DFT results

MoSi2 (No. 139), V_Mo–F complex, F next to 1 Si
functional: PBEsol on rescaled r2SCAN geometries
remark: not checked against measurements
binding energy of interstitial fluorine to the vacancy excluding ZPE (positive for attraction): 4.27 eV
trapping energy of interstitial fluorine at the vacancy (positive if trapping is favourable, including r2SCAN zero-point energy): 4.28 eV

Ti2CN (I41/amd), F trapped at a vacancy of N, F next to 6 Ti
functional: r2SCAN+rVV10 on rescaled r2SCAN geometries
remark: not checked against measurements; the lowest interstitial has a host atom off its site, which may take a high barrier to reach; in the undisturbed crystal it would dissolve less, bind to vacancies much more strongly and perhaps move faster
binding energy of interstitial fluorine to the vacancy excluding ZPE (positive for attraction): 5.23 eV
trapping energy of interstitial fluorine at the vacancy (positive if trapping is favourable, including r2SCAN zero-point energy): 5.24 eV